Simulation summary

Q: What does PET-OMat-S (machine-learned potential) give for Nb₅P₆ (P6₃/mcm, #193)?
A: The softest optical mode frequency at q = 0 (negative if unstable) is -55.22 1/cm.

Task: estimate the MACE-MPA-0 (machine-learned potential) result for Ni2Cu3 (C2/m).
Answer: softest optical mode frequency at q = 0 (negative if unstable) 131.1 1/cm